Calculated properties

When Ni₂SbTe₂ (R3m) is calculated with PBEsol, the electrical resistivity of a square nanowire 8 nm wide at 300 K is 34.9 micro-ohm cm. When B2 YZn (Pm3̄m) is calculated with r2SCAN, the r2SCAN electron-phonon resistivity at 300 K in the lowest-resistivity direction is 38.64 micro-ohm cm.